DFT results

## Immm K2PtS2(011) on Fd-3m Si(111), fit 2
r2SCAN+rVV10 results
shortest nearest-neighbor distance across the interface: 2.29 Å